Simulation summary

- Sr15MnGe16O48 (#8): DFT (r2SCAN) density 6.24 g/cm³, energy above competing phases 102 meV/atom, cohesive energy 5.24 eV/atom
- Bi14O20(SO4) (#8), Mn-on-Bi substitution: r²SCAN, against HSE06's band edges defect's donor level, below the conduction-band bottom 2.06 eV, defect's acceptor level, above the valence-band top 2.39 eV, defect's deepest level, from the nearer band edge 1.87 eV
- β-Si3N4, Mn-on-Si substitution: the study of a defect (r²SCAN, against HSE06's band edges) defect's formation energy in mid-gap, under the growth that favours it 1.89 eV
- ZnHf(BO3)2 (#148): r²SCAN+rVV10 hole self-trapping energy 0.431 eV, depth of the self-trapped hole's level 1.59 eV
- Th5Tc3(0001) (#193): r²SCAN+rVV10 work function 2.92 eV
- RbSn3As3 (#62): the study of doping limits (r²SCAN+rVV10, against HSE06's band edges) n-type doping limit below the conduction-band bottom -0.16 eV, p-type doping limit above the valence-band top -0.47 eV
- Sr3AlGe2 (#62): DFT (r2SCAN) formation energy -0.59 eV per atom
- Li2ZnW2O8 (#2): r²SCAN+U bulk modulus 116 GPa